r2SCAN+rVV10 predicts that the reaction Si-O + HF → Si-F + H-O of one molecule with one Si-O bond in amorphous SiOC (9 at.% C, no H, modeled as Si₄₂C₁₀O₆₄) (at one 1.68 Å bond picked for a low product, with the attacked Si bonded to 3 O and 1 C, and the leaving O to 2 Si at an angle of 125° to the bond, in the product) (remark: the glass is a bond-switching model) has a net atomic charge on the attacked Si (Bader) of 3.16 e, a q_Bader(leaving O) of -1.46 e, a Bader charge of the fluorine from the molecule of -0.85 e and a QTAIM charge of the transferred H atom of 0.66 e.